{"formula": "AgAu₂Mg₃", "sg": "P4/mmm, No. 123", "xc": "DFT-PBEsol", "energy of formation [eV/atom]": -0.5}
{"formula": "AlZnAgS₃", "sg": "Cm, No. 8", "xc": "PET-OMAD-S (machine-learned potential)", "energy of formation [eV/atom]": -0.8}
{"formula": "ZrSn2S2Se4", "sg": "P3m1", "xc": "MS2", "remark": "doubtful: it includes the strain energy of another functional's geometry", "energy of formation [eV/atom]": -0.8}
{"formula": "InGaPSb", "sg": "P2221", "xc": "DFT-r2SCAN", "energy of formation [eV/atom]": -0.3}
{"formula": "Ag₂Au₄Ca", "sg": "I4/mmm, No. 139", "xc": "DFT-HSE06", "energy of formation [eV/atom]": -0.3}
{"formula": "CuV₅", "sg": "Cmmm, No. 65", "xc": "DFT-HSE06", "energy of formation [eV/atom]": 0.1}
{"formula": "InHf₂", "sg": "P6₃/mmc, No. 194", "xc": "DFT (LDA)", "energy of formation [eV/atom]": -0.2}
{"formula": "AlHI", "sg": "Immm, No. 71", "xc": "PBEsol+SOC", "remark": "doubtful: it includes the strain energy of another functional's geometry", "energy of formation [eV/atom]": 0.0}
{"formula": "Sc₂Sr₃O₅Te", "sg": "P4/mmm, No. 123", "xc": "DFT-PBEsol", "energy of formation [eV/atom]": -3.0}
{"formula": "InZnAuTi", "sg": "F-43m, No. 216", "xc": "DFT-PBEsol", "energy of formation [eV/atom]": -0.2}
{"formula": "Hg₄PbTe₅", "sg": "Imm2, No. 44", "xc": "r2SCAN+rVV10", "remark": "doubtful: it includes the strain energy of another functional's geometry", "energy of formation [eV/atom]": -0.1}
{"formula": "Pb₂Sn₂STe₂Se", "sg": "Pm, No. 6", "xc": "rVV10", "energy of formation [eV/atom]": -0.4}